Computed values

According to PET-MAD-S 1.6 (machine-learned potential), BeP₄Si₂Zn (space group #82) has a lowest optical phonon at the zone centre (negative if imaginary) of 140.8 cm⁻¹, a mean lattice thermal conductivity at 300 K of 41.09 W/(m K), a lattice thermal conductivity across the c axis at 300 K of 42.95 W/(m K), a lattice thermal conductivity along the c axis at 300 K of 37.37 W/(m K) and a mean lattice thermal conductivity at 300 K with a single isotope of each element of 43.93 W/(m K).

According to rVV10, AlAsSeSi (space group #156) (+1% strain applied along the [112̄0] axis) has a lowest optical phonon at the zone centre (negative if imaginary) of 66.75 cm⁻¹.

At the r2SCAN level, Al₂As₃Ga (space group #146) shows a lowest optical phonon at the zone centre (negative if imaginary) of 70.72 cm⁻¹, a mean electronic relative permittivity of 9.088 and a long-wavelength refractive index (mean over directions) of 3.015.

According to PBEsol, Sr2Li2SiGe (space group P4mm) has a lowest optical phonon at the zone centre (negative if imaginary) of 94.35 cm⁻¹.

At the PBEsol level, α-C₃Mg₂ (-3.6% equibiaxial strain in (001)) shows a lowest optical phonon at the zone centre (negative if imaginary) of 98.24 cm⁻¹, a mean electronic relative permittivity of 5.673 and a long-wavelength refractive index (mean over directions) of 2.382.

At the PBEsol level, MgCd2Zn3Se6 (space group P3m1) shows a lowest optical phonon at the zone centre (negative if imaginary) of 23.59 cm⁻¹.

At the PET-OMat-S (machine-learned potential) level, NbNi₂TiZn₂ (space group #164) (+2% strain applied along the [11̄00] axis) shows a lowest optical phonon at the zone centre (negative if imaginary) of 89.78 cm⁻¹.

At the PET-MAD-S 1.6 (machine-learned potential) level, BeO (space group #136) shows a lowest optical phonon at the zone centre (negative if imaginary) of 178.0 cm⁻¹.

At the GFN1-xTB (tight binding) level, Ge₆PbSi (space group #82) (+1% equibiaxial strain in (001)) shows a lowest optical phonon at the zone centre (negative if imaginary) of 50.84 cm⁻¹.

According to PET-OMat-S+D3(BJ) (machine-learned potential), As₇Ga₄In₃ (space group #160) has a lowest optical phonon at the zone centre (negative if imaginary) of 25.46 cm⁻¹, a mean lattice thermal conductivity at 300 K of 11.61 W/(m K), a lattice thermal conductivity across the c axis at 300 K of 12.56 W/(m K), a lattice thermal conductivity along the c axis at 300 K of 9.703 W/(m K) and a mean lattice thermal conductivity at 300 K with a single isotope of each element of 11.68 W/(m K).

At the HSE06 level, ordered BeCd₀.₅Hg₀.₅Se₂ (space group #82) shows a lowest optical phonon at the zone centre (negative if imaginary) of 50.42 cm⁻¹.

According to MACE-MPA-0 (machine-learned potential), BaHf₃Se₈Sr (space group #8) has a lowest optical phonon at the zone centre (negative if imaginary) of 41.69 cm⁻¹.

According to PBEsol, ordered Hg₀.₂₅Zn₀.₇₅S₀.₂₅Te₀.₇₅ (space group #156) has a lowest optical phonon at the zone centre (negative if imaginary) of 21.62 cm⁻¹.

According to PBEsol, SnPb2Se3 (space group P-3m1) has a lowest optical phonon at the zone centre (negative if imaginary) of 42.70 cm⁻¹.

According to PET-OMat-S (machine-learned potential), HfAuAg2 (space group I4/mmm) has a lowest optical phonon at the zone centre (negative if imaginary) of 90.17 cm⁻¹.

According to PBEsol, ordered Mg₀.₄Cd₀.₆Se₀.₂S₀.₈ (space group #8) has a lowest optical phonon at the zone centre (negative if imaginary) of 47.89 cm⁻¹, a mean electronic relative permittivity of 5.455 and a long-wavelength refractive index (mean over directions) of 2.336.

According to PET-OMAD-S (machine-learned potential), BiS₃Sc (space group #161) has a lowest optical phonon at the zone centre (negative if imaginary) of 57.48 cm⁻¹.

At the r2SCAN level, rhombohedral Ca3SiO5 (space group R3m) (-3.6% biaxial strain in the (10-10) plane) shows a lowest optical phonon at the zone centre (negative if imaginary) of 12.53 cm⁻¹.

At the SevenNet-l3i5 (machine-learned potential) level, HfLa₂MgO₆ (space group #148) shows a lowest optical phonon at the zone centre (negative if imaginary) of -40.63 cm⁻¹.

At the LDA level, B2 CoSi (applied [001]–[110] shear of +6.75%) shows a lowest optical phonon at the zone centre (negative if imaginary) of 210.9 cm⁻¹.

According to HSE06, Ba₃Ga₃Ge₂O₁₄Sb (space group #150) has a lowest optical phonon at the zone centre (negative if imaginary) of 74.42 cm⁻¹.

According to MACE-MPA-0 (machine-learned potential), CTi₃ (space group #65) has a lowest optical phonon at the zone centre (negative if imaginary) of 131.9 cm⁻¹.

According to PET-OMAD-S (machine-learned potential), BGa₄P₄Sb (space group #160) (external pressure of 9 GPa) has a lowest optical phonon at the zone centre (negative if imaginary) of 25.50 cm⁻¹.

According to PET-OMat-S (machine-learned potential), InGa2P2As (space group I-4m2) has a lowest optical phonon at the zone centre (negative if imaginary) of 67.17 cm⁻¹.